With r²SCAN, we obtain for cubic gallium(III) phosphide (GaP) (space group F-43m) ([111] tensile deformation with full transverse and shear relaxation) a lateral strain in the [1-10] direction at 1% elongation of -0.2 %, a lateral strain in the [1-10] direction at 2.5% elongation of -0.4 %, a lateral strain in the [1-10] direction at 5% elongation of -0.7 %, a lateral strain in the [1-10] direction at 7.5% elongation of -1.0 %, a lateral strain in the [1-10] direction at 10% elongation of -1.2 % and a lateral strain in the [1-10] direction at 12.5% elongation of -1.3 %.

With ωB97M-V//r2SCAN+rVV10, we obtain for the reaction O-Hf(NEt2)3* + H2O + H2O → O-Hf(NEt2)2(OH)* + HNEt2 + H2O (co-reactant's ligand exchange; following O-H* + Hf(NEt2)4 → O-Hf(NEt2)3* + HNEt2; the grafted Hf is bonded to one O and one OH of the surface) on α-cristobalite SiO2(101) with 4.9 single silanols per nm² (1.63 nm² cell) (remark: r2SCAN+rVV10 missed its lab check on barriers; a barrierless path may exist; a higher saddle may lie on the way; a lower path may exist; other bonds change too) an activation energy of the reverse reaction starting from the adsorbed products of 1.56 eV and an overall energy barrier including desorption (largest rise from any state to a later one) of 0.61 eV.

Calculations on the polar Pca2₁ phase of HfO2 with 3.12 cat.% Sr and compensating vacancies on 1.56% of O sites (coherent with the (001) plane of the polar phase at +1% biaxial strain, in its own most stable orientation, one SQS supercell (Hf31SrO63)) with r2SCAN+rVV10 yield a cell volume normalised by the number of cation sites of 33.59 Å^3 and a σ_in-plane, mean (+ tensile, − compressive) of 2.2 GPa.

With binary-encounter-Bethe (BEB) theory on Hartree-Fock orbitals with an ωB97M-V threshold, we obtain for gaseous MgCpH (name: (cyclopentadienyl)hydridomagnesium) (remark: not checked against measurements) a total cross section for ionization by electron impact at 70 eV of 13.7 Å², a total cross section for ionization by electron impact at 100 eV of 13.0 Å², a total cross section for ionization by electron impact at 200 eV of 10.0 Å², a total cross section for ionization by electron impact at 500 eV of 5.78 Å² and a total cross section for ionization by electron impact at 1000 eV of 3.48 Å².

With HSE06, we obtain for W on Si's site in 4H-SiC (space group P63mc) (4H polytype, charge +1, spin 1/2, on the quasi-cubic site of Si, about Cs symmetry, nucleus: Si with 4 C at 1.88 to 1.89 Å, 3.18 Å from the atom with the most spin) (remark: the isotropic part lacks core polarization) a ²⁹Si Fermi contact term of -60.3 MHz and a ²⁹Si dipolar hyperfine coupling T (A∥ = a_iso + 2T) of -4.23 MHz.

With r²SCAN, we obtain for GaN (wurtzite), Sc content 41.7% of cation sites ((0001) film, in-plane biaxial strain 0%, a single quasi-random Ga28Sc20N48 configuration) (remark: the same calculation in r2SCAN+rVV10 missed its lab check) a high-frequency dielectric constant perpendicular to the c axis of 5.80 and a high-frequency dielectric constant parallel to the c axis of 5.99.

With r²SCAN, we obtain for a Si dangling bond (backed by three Si, a model of the Pb1 centre) near the interface of Si4O5N2/Si(001) (1.0 Å into the Si from interface 2, total charge -1, reaction: Si-H → bare Si + H in a nearby bond) (remark: one path at one site in one model; a carrier stays in the bands, so the reacting atoms have another charge; the same calculation in HSE06 missed its lab check) a forward reaction barrier of 2.41 eV.

Calculations on Y,Ga-codoped polar orthorhombic (Pca2_1) ZrO2 with Y on 3.12% and Ga on 3.12% of the cation sites and compensating vacancies on 1.56% of the O sites (fully relaxed (zero stress), one Zr30YGaO63 SQS realization, single ferroelectric domain, Voigt axes 1 ∥ long lattice vector and 3 ∥ P counted from fluorite) with LDA (remark: not checked against measurements) yield an elastic constant C44 of 73 GPa, an elastic constant C55 of 75 GPa and an elastic constant C66 of 113 GPa.

With PBEsol + dilute-defect thermodynamics with r2SCAN vibrations, we obtain for a Pd-on-Si antisite (Pd_Si) in orthorhombic palladium monosilicide (PdSi) (space group Pnma) (remark: not checked against measurements) a log10 of the equilibrium defect concentration per lattice site at 400 °C in the stoichiometric crystal of -11.4, a log10 of the equilibrium defect concentration per lattice site at 400 °C with 0.2 at.% excess Pd of -2.8 and a log10 of the equilibrium defect concentration per lattice site at 400 °C with 0.2 at.% excess Si of -19.7.

Calculations on Na on Hf's site in monoclinic HfO2 (space group P21/c) (net spin 0 μB at charge -1 and 1 μB at charge -2) with HSE06 (remark: one charge is never the lowest (negative U); the carrier changes its orbital on the way; one vibration describes it poorly; the host also self-traps holes; from an extrapolated curve; such barriers missed their lab check, and real ones can be far lower) yield a hole capture barrier E_b (classical, CCD, initial charge state q = -2) of 0.87 eV and a Marcus barrier height for hole trapping at the defect with charge -2 of 0.29 eV.

With LAK on r2SCAN geometries, we obtain for an In atom (neighbours O at 2.04, 2.08, 2.09, 2.12 and 2.21 Å; nearest metal Zn at 2.92 Å; 3.35 Å from the defect) at interstitial H (charge 0; as H on metal; nearest metals Zn at 1.7 Å, Ga at 2.4 Å, Zn at 2.5 Å, Ga at 2.8 Å and In at 3.0 Å) in a-InGaZnO4 obtained at a quenching rate of 270 K ps⁻¹ (remark: a learned potential made the glass; the structure isn't a minimum in HSE06; this form is never the stable one in HSE06) a site-projected s spin magnetisation (PAW sphere) of -0.002 electrons, a p spin population ρ_p inside the atom's PAW sphere of -0.002 electrons and a local d spin magnetization in the PAW sphere of 0.001 electrons.

With scalar-relativistic r2SCAN, we obtain for a free pair of neutral hydrogen and zinc atoms (lowest-energy spin-unrestricted solution found) a ⟨S²⟩ at 0.25 Å of 0.76, a ⟨S²⟩ at 0.3 Å of 0.76, a ⟨S²⟩ at 0.35 Å of 0.76, a ⟨S²⟩ at 0.4 Å of 0.76, a ⟨S²⟩ at 0.45 Å of 0.76 and a ⟨S²⟩ at 0.5 Å of 0.76.

With r2SCAN+rVV10//rev-vdW-DF2, we obtain for the reaction Al(N(CH3)2)2Cl* → Al(N(CH3)2)2* + Cl* on Al-terminated Al3Ti(110) (remark: this method puts whole depositions too far uphill) a ΔE of reaction with adsorbates at infinite separation of 0.38 eV.

Calculations on the 180° domain wall on (010) in polar orthorhombic (Pca21) Zr0.75Hf0.25O2 (with the tetragonal pattern kept and the polar layers in register, cations ordered with one Hf in each 12-atom cell) with HSE06 on r2SCAN+rVV10 geometries (remark: not checked against measurements) yield a calculated band gap (of a single domain, on the supercell's k-mesh) of 5.60 eV, a calculated band gap (with the walls, on the supercell's k-mesh) of 5.51 eV, a VBM shift relative to a single domain of 0.11 eV and a conduction-band edge shift relative to a single domain of 0.02 eV.

Calculations on the dissociation step *Al(CH2CHCH2)(C2H5) → *Al(C2H5) + *CH2CHCH2 on the (110) facet of IrAl terminated by both Al and Ir with r2SCAN+rVV10//rev-vdW-DF2 (remark: the same calculation in rev-vdW-DF2 missed its lab check) yield an E_TS − E_IS, with the adsorbed reactant as initial state of 0.26 eV.

With harmonic transition-state theory on rev-vdW-DF2, we obtain for the reaction Ru(dmbd)(CO)3* → Ru(CH3C(CH)C(CH2)CH3)(CO)3* + H* on Ru/Si-terminated CsCl-type RuSi(110) (dmbd: 2,3-dimethylbutadiene) (remark: this method missed its lab check on barriers; the barrier may be too low, as DFT didn't follow the whole path) a lg(k_fwd/s⁻¹) at 200 °C of 3.4, a lg(k_fwd/s⁻¹) at 300 °C of 5.1, a lg(k_fwd/s⁻¹) at 400 °C of 6.3, a log10 k_b (s⁻¹ per site, unit coverages) at 300 °C of -3.2 and a common logarithm of the reaction probability per molecule striking the surface from the gas at 300 °C of -5.7.